Calculated properties

According to PBEsol on HSE06 geometries, the complex formed by an interstitial H atom and an Al atom occupying a Ge lattice site (H<sub>i</sub>–Al<sub>Ge</sub>) in alpha-quartz GeO<sub>2</sub> in P3<sub>1</sub>21 (charge +1, spin 1/2, about C1 symmetry, nucleus: Ge with 4 O at 1.73 to 1.75 Å, 4.02 Å from the atom with the most spin) (remark: HSE06, which gave the structure, may spread the hole too far) has a nuclear quadrupole coupling constant C<sub>Q</sub> of ⁷³Ge of 10.2 MHz and a Voronoi spin population of the atom of -0.001 electrons.

According to PBEsol on HSE06 geometries, the complex formed by a Ge atom occupying an Al lattice site and a Ge atom occupying an Al lattice site (GeAl–GeAl) in alpha-Al<sub>2</sub>O<sub>3</sub> (charge -1, spin 1/2, about C1 symmetry, nucleus: Ge with 6 O at 2.05 to 2.31 Å, part of the defect, 3.43 Å from the atom with the most spin) (remark: this charge is never the stable one) has a nuclear quadrupole coupling constant C<sub>Q</sub> of ⁷³Ge of -20.1 MHz and a Voronoi spin population of the atom of 0.004 electrons.

According to HSE06, the complex formed by an O atom occupying a C lattice site and a Ge atom occupying a Si lattice site (OC–GeSi) in 4H-CSi in P6<sub>3</sub>mc (4H polytype, charge +1, spin 1/2, on the hexagonal site of C and the quasi-cubic site of Si, about Cs symmetry, nucleus: Ge with 3 C at 1.93 Å, part of the defect and with the most spin) has a nuclear quadrupole coupling constant C<sub>Q</sub> of ⁷³Ge of -32.7 MHz, a η<sub>Q</sub> of 0.03, a Voronoi spin population of the atom of 0.431 electrons, a s contribution to the site's PAW-sphere spin magnetisation of 0.062 electrons, a site-projected net spin of p character (PAW sphere) of 0.251 electrons and a d contribution to the site's PAW-sphere spin magnetisation of -0.002 electrons.